Computed values

SnSi3 [R3m], (11-20) facet, 6.1 Å film, hydrogen-capped by DFT (PBE) -> ionization potential 4.8 eV